Calculated properties

According to r2SCAN, Pb replacing Bi (Pb_Bi) in BiSc4Te3 (space group I4/mmm, #139) (1 in every 4 substituted) has a cell length a of 5.913 Å, a c-axis length of 11.84 Å, a mean distance between the dopant and its 6 nearest neighbours of 2.912 Å and a volume change per atom of -0.095 %.
At the r2SCAN+SOC level, a neutral vacant Zr site (Va_Zr) (site 2 of 3) in ordered Zr0.875Ti0.125N (space group P4/mmm, #123) (32-site supercell, all Δμ = 0 relative to the elemental phases) (remark: doubtful) shows an E_f of 3.1 eV.
According to PBEsol, Ni2PtFe6 (001) (space group C2/m, #12) (film 10.5 angstroms in thickness) has a magnetic moment of 2.0 μB/atom.
At the r2SCAN level, the (10-10) surface of Nb4V2Mo3 (space group P-3m1) (7.8 Å film) shows an average DOS within approximately ±0.2 eV of the Fermi level of 1.063 states/eV per atom.
At the HSE06 level, a neutral vacant S site (Va_S) (site 1 of 2) in Mo3NbS2Se6 (space group P3m1, #156) (36 atoms per supercell) shows an average DOS within approximately ±0.4 eV of the Fermi level of 0.200 states/eV per atom.
At the HSE06 level, GaPtGe (110) (space group F-43m, #216) (film 4.2 angstroms in thickness) shows a theoretical energy band gap of 0.0 eV.
At the OFR2 level, Al6Ni5Ru (space group Cmmm, #65) shows a theoretical energy band gap of 0.0 eV.
At the r2SCAN level, PbCaTe2 (space group P4/mmm, #123) shows an elastic constant C44 of 15.40 GPa, a Hill-averaged Poisson ratio of 0.250, a speed of sound (longitudinal, polycrystalline) of 3.461 km s⁻¹, a transverse acoustic velocity vT in polycrystalline form of 1.998 km s⁻¹ and a ΘD (elastic) of 204.0 K.
According to r2SCAN, WNb5C3N3 (space group P3m1, #156) has an average DOS within approximately ±0.4 eV of the Fermi level of 0.361 states/eV per atom.
According to LDA, a 2D form of PtHf3Se8 (space group C2/m, #12) (thickness of 2 layers) has a theoretical energy band gap of 0.4 eV.
According to r2SCAN, Sn substituting for Ir in Sr4IrO6 (space group R-3c) (1 in 4) has a cell length a of 9.792 Å, a c-axis length of 11.89 Å, a mean distance between the dopant and its 6 nearest neighbours of 2.098 Å and a volume change per atom of 1.199 %.
According to PBEsol, Ru2Ba3O8 (space group R-3m, #166) has a formation energy of -1.9 eV atom⁻¹.